Calculated properties

r²SCAN+rVV10 gives Pt5B2 (100) (C2/c, No. 15) a work function of 5.3 eV. r2SCAN meta-GGA gives W2Mn3Si (10-11) (P6_3/mmc, No. 194) a γ_surf of 2.8 J m-2. r2SCAN meta-GGA gives arsenopyrite-type FeSbS (001) (spin-unpolarized) a γ_surf of 1.1 J m-2. r²SCAN, over all directions predicts that SrCaSn (Pnma, No. 62) has an electron effective mass m* of 0.26 m₀. the study of adsorption in HSE06+D4 (starting from r²SCAN's structures) predicts that Pd4Ge (1-11) (P-1, No. 2) has an adsorption energy of hydrogen from HSE06 with the D4 dispersion correction of -0.72 eV, an adsorption energy of sulfur from HSE06 with the D4 dispersion correction of -1.69 eV and an E_ads(H) − E_ads(S) (HSE06+D4) of 0.98 eV. DD-RSH-CAM with spin-orbit coupling gives ZnBeSi2N4 (I-4, No. 82) a calculated lowest direct band-to-band transition energy minus band gap in DD-RSH-CAM of 0.18 eV. r2SCAN meta-GGA gives antiperovskite Ni3InN (111) (spin-unpolarized) a γ_surf of 1.5 J m-2. r2SCAN meta-GGA gives Pd17In4Se4 (110) (I4/m, No. 87) a γ_surf of 0.8 J m-2. r2SCAN meta-GGA predicts that Ta4VSi3 (I4/mcm, No. 140) has a volume of 15 A^3/atom. r2SCAN meta-GGA gives Bi2Mn2O7 (Fd-3m, No. 227) a calculated electronic band gap of 1.1 eV. HSE06 with spin-orbit coupling where it matters, averaged at 300 K, over all directions gives Tb2Se3 (Pnma, No. 62) (remark: without spin-orbit coupling) an average hole effective mass (HSE06) of 0.57 m₀. r²SCAN+rVV10 gives Cs2LiSbCl6 (Fm-3m, No. 225) a modulus of rigidity (G) of 14 GPa and a Young's modulus of 36 GPa. r²SCAN+rVV10 predicts that the (011) surface of Ni2Ir (Immm) has a work function of 5.0 eV. r²SCAN+rVV10 gives Zr4NbTe4 (I4/m, No. 87) a bulk elastic modulus of 74 GPa. r2SCAN meta-GGA gives RuPt7 (Fm-3m, No. 225) a modulus of rigidity (G) of 70 GPa and a Young's modulus of 193 GPa. HSE06+D3 predicts that monoclinic GaTe (C2/m) has a formation energy of -0.4 eV atom⁻¹. In experiments on it, the formation enthalpy is -78 kJ/mol (298 K, calorimetry).